With r2SCAN, we obtain for the (100) Al1 Cu1 Pd2 surface (No. 139) a specific surface energy of 1.7 J/m2.
Calculations on the (001) N4 O1 Ta2 Ti1 surface (No. 63) with r2SCAN yield a specific surface energy of 1.1 J/m2.
With r2SCAN, we obtain for the (110) facet of HfW2O8 (hafnium tungstate) (No. 198) a specific surface energy of 0.7 J/m2.
With r2SCAN, we obtain for the (011) Ir1 V1 Zr1 surface (No. 38) a specific surface energy of 2.6 J/m2.
Calculations on the (001) surface of Ba3SrAg8Si4S16 (P-42m) with r2SCAN+rVV10 yield a specific surface energy of 0.5 J/m2.
Calculations on the (0001) C1 Ir2 W2 surface (No. 194) with r2SCAN yield a specific surface energy of 1.8 J/m2.
With r2SCAN+rVV10, we obtain for the (103) Ga2 O7 Sr1 Y2 surface (No. 139) a specific surface energy of 1.3 J/m2.
With r2SCAN, we obtain for the (110) Al1 Fe2 Ru1 Sc2 surface (No. 63) a specific surface energy of 1.7 J/m2.
Calculations on the (10-12) Si3 Ti3 V2 surface (No. 193) with r2SCAN yield a specific surface energy of 2.4 J/m2.
Calculations on the (001) C1 N3 Ta4 surface (No. 5) with r2SCAN yield a specific surface energy of 3.0 J/m2.
With r2SCAN, we obtain for the (001) surface of LaGeSe (P4/nmm) a specific surface energy of 0.3 J/m2.
With r2SCAN+rVV10, we obtain for the (10-14) surface of Cs2Nd2Se3S (R-3m) a specific surface energy of 0.8 J/m2.
Calculations on the (-111) Bi7 Hf1 O48 Pd1 Sc7 Sr16 surface (No. 2) with r2SCAN (remark: may be polar) yield a specific surface energy of 1.3 J/m2.
Calculations on the (10-2) F12 Ga5 H6 O6 Tl1 surface (No. 2) with r2SCAN (remark: may be polar) yield a specific surface energy of 1.1 J/m2.
Calculations on the (10-12) Al1 La1 O6 Te1 surface (No. 163) with r2SCAN yield a specific surface energy of 1.1 J/m2.
With r2SCAN, we obtain for the (011) Cr7 Ge1 Hf1 N32 Zn23 surface (No. 8) (spin polarisation off) a specific surface energy of 1.1 J/m2.
With r2SCAN, we obtain for the (021) surface of KNiIn4 (Cmcm) (no spin) (remark: perhaps lowered by a distortion) a specific surface energy of 0.5 J/m2.
Calculations on the (010) Al16 Li16 Se39 Zn8 surface (No. 1) with r2SCAN+rVV10 yield a specific surface energy of 0.6 J/m2.
Calculations on the (010) Fe1 Ge2 Ti1 surface (No. 55) with r2SCAN (remark: perhaps lowered by a distortion) yield a specific surface energy of 1.5 J/m2.
With r2SCAN, we obtain for the (0001) Sc1 Se3 Y1 surface (No. 161) a specific surface energy of 0.3 J/m2.
With r2SCAN, we obtain for the (0001) surface of Ga2TeSe (R3m) a specific surface energy of 0.0 J/m2.
With r2SCAN+rVV10, we obtain for the (01-13) Ag1 Al2 Na1 O4 surface (No. 164) a specific surface energy of 1.3 J/m2.
With r2SCAN+rVV10, we obtain for the (100) facet of parascandolaite (potassium magnesium fluoride) a specific surface energy of 0.7 J/m2.
With r2SCAN, we obtain for the (10-10) C2 Ga1 V3 surface (No. 194) a specific surface energy of 2.0 J/m2.